Computed values

At the GGA-PBEsol level, tetragonal LuBa₂Cu₃O₆ (101) (space group P4/mmm) (7.2-Å-thick slab) shows a density of states within about 0.2 eV of the Fermi level of 0.449 states/eV per atom.

According to GGA-PBE, rhombohedral InAl₂BSb₄ (11-20) (space group R3m) (6.3-Å-thick slab) (remark: doubtful) has a density of states within about 0.2 eV of the Fermi level of 0.168 states/eV per atom.

At the AM05 level, a (001) film of AuNiSn (about 12 Å thick) shows a density of states within about 0.2 eV of the Fermi level of 0.695 states/eV per atom.

According to PBE+D2, orthorhombic PdNiGeSi (space group Pmn2₁) has a density of states within about 0.2 eV of the Fermi level of 0.289 states/eV per atom.

According to GGA-PBEsol, a (111) film of PtNi3 (about 8 Å thick) has a density of states within about 0.2 eV of the Fermi level of 1.751 states/eV per atom, a spin polarisation near the Fermi level of -74.51 % and a largest spin moment on one atom of 0.761 μB.

According to GGA-PBE, the (10-10) surface of TiReSi (space group P-62m) (7.8 Å film) has a density of states within about 0.2 eV of the Fermi level of 0.761 states/eV per atom.

At the GGA-PBEsol level, orthorhombic Ru₃Rh (010) (space group Pmmn) (8.6-Å-thick slab) shows a density of states within about 0.2 eV of the Fermi level of 1.329 states/eV per atom.

At the GGA-PBEsol level, a (001) film of Co2CuAl (about 8 Å thick (on the ordered crystal's own axes), with Ti for the outermost Al) shows a density of states within about 0.2 eV of the Fermi level of 1.083 states/eV per atom, a spin polarisation near the Fermi level of -39.56 % and a largest spin moment on one atom of 1.117 μB.

At the vdW-DF2 level, hexagonal La₃ScGe₃ (space group P-6m2) (remark: doubtful) shows a density of states within about 0.2 eV of the Fermi level of 0.295 states/eV per atom.

According to DFT-LDA, B2 MgAg (110) (space group Pm-3m) (13.9-Å-thick slab) has a density of states within about 0.2 eV of the Fermi level of 0.358 states/eV per atom.

At the GGA-PBEsol level, the (100) facet of murashkoite (iron monophosphide) (10.2-Å-thick slab) (remark: not the ground state) shows a density of states within about 0.2 eV of the Fermi level of 0.728 states/eV per atom, a spin polarisation near the Fermi level of -23.50 % and a largest spin moment on one atom of 1.117 μB.

According to PBE+D2, a sheet of NbS2 (space group P-3m1) (2 layers) has a density of states within about 0.2 eV of the Fermi level of 0.573 states/eV per atom.

According to WC, the (100) surface of PtCuAl4 (space group I422) (12.2 Å film) has a density of states within about 0.2 eV of the Fermi level of 0.415 states/eV per atom.

At the GGA-PBE level, orthorhombic CoNi₂Si₆ (100) (space group Immm) (5.7-Å-thick slab) (remark: doubtful) shows a density of states within about 0.2 eV of the Fermi level of 0.535 states/eV per atom.

At the r²SCAN level, WC-type molybdenum mononitride (11-20) (10.0-Å-thick slab) shows a density of states within about 0.2 eV of the Fermi level of 0.461 states/eV per atom.

At the WC level, cubic Cu₃Ni (111) (space group Pm-3m) (6.1-Å-thick slab) (remark: doubtful) shows a density of states within about 0.2 eV of the Fermi level of 0.479 states/eV per atom.

According to DFT-LDA, tetragonal Hf₂MnCo (space group P4/mmm) has a density of states within about 0.2 eV of the Fermi level of 0.609 states/eV per atom and a mean Fermi velocity of 2.663 10⁵ m/s.

At the GGA-PBEsol level, tetragonal SrAg₂Si₂ (100) (space group I4/mmm) (4.3-Å-thick slab) (remark: doubtful) shows a density of states within about 0.2 eV of the Fermi level of 0.662 states/eV per atom.

At the DFT-LDA level, the (001) surface of rock-salt TiC (space group Fm-3m) (8.7 Å film) shows a density of states within about 0.2 eV of the Fermi level of 0.158 states/eV per atom.

At the PW91 level, tetragonal Ba122 (101) (3.8-Å-thick slab) (remark: doubtful) shows a density of states within about 0.2 eV of the Fermi level of 1.027 states/eV per atom.

According to DFT-LDA, a slab cut parallel to the (10-10) plane of ruthenium (Ru) (ca. 9 Å thick) has a density of states within about 0.2 eV of the Fermi level of 1.299 states/eV per atom.

According to LDA (VWN), the (10-10) surface of NiAl (space group R-3m) (6.2 Å film) has a density of states within about 0.2 eV of the Fermi level of 0.603 states/eV per atom.

At the RPBE level, L11 NiCu (10-10) (space group R-3m) (4.3-Å-thick slab) shows a density of states within about 0.2 eV of the Fermi level of 1.103 states/eV per atom, a spin polarisation near the Fermi level of -59.07 % and a largest spin moment on one atom of 0.567 μB.

At the GGA-PBEsol level, beta-manganese dioxide (100) (8.9-Å-thick slab) (remark: not the ground state) shows a density of states within about 0.2 eV of the Fermi level of 0.297 states/eV per atom, a spin polarisation near the Fermi level of 97.73 % and a largest spin moment on one atom of 2.817 μB.

According to GGA-PBEsol, the (010) surface of PtPdSi2 (space group Pmn21) (16.7 Å film) has a density of states within about 0.2 eV of the Fermi level of 0.363 states/eV per atom.

At the DFT-LDA level, an atomically thin sheet of trigonal vanadium disulfide (VS₂) (space group P-3m1) (1-layer) shows a density of states within about 0.2 eV of the Fermi level of 0.769 states/eV per atom.

At the GGA-PBEsol level, 4H-gold (0001) (7.2-Å-thick slab) shows a density of states within about 0.2 eV of the Fermi level of 0.322 states/eV per atom.

According to r²SCAN, monoclinic ordered Ga₀.₅Al₀.₅Sb (010) (space group Cm) (8.4-Å-thick slab) (remark: doubtful) has a density of states within about 0.2 eV of the Fermi level of 0.382 states/eV per atom.

According to GGA-PBE, monoclinic VReSi₄ (100) (space group C2/m) (3.9-Å-thick slab) has a density of states within about 0.2 eV of the Fermi level of 1.394 states/eV per atom.

At the GGA-PBEsol level, monoclinic Cu₂NiSn (010) (space group P2₁/m) (4.3-Å-thick slab) shows a density of states within about 0.2 eV of the Fermi level of 0.629 states/eV per atom.

According to PW91, bcc molybdenum (110) (8.9-Å-thick slab) has a density of states within about 0.2 eV of the Fermi level of 0.987 states/eV per atom.

At the GGA-PBEsol level, orthorhombic TiVGe₄ (110) (space group F222) (6.4-Å-thick slab) shows a density of states within about 0.2 eV of the Fermi level of 0.633 states/eV per atom.